When the reaction Rh(acac)3* → Rh(CH3C(O)CHC(CH2)O)(acac)2* + H* on Rh(211) precovered with 5.6 CO per nm² (1.78 nm² cell, acac: acetylacetonate) is calculated with optB88-vdW//rev-vdW-DF2 (remark: the same calculation in rev-vdW-DF2 missed its lab check on clean surfaces' barriers), the energy barrier for the surface reaction from the adsorbed initial state is 0.61 eV and the E_TS(covered) − E_TS(clean), both relative to the gas phase is 0.34 eV.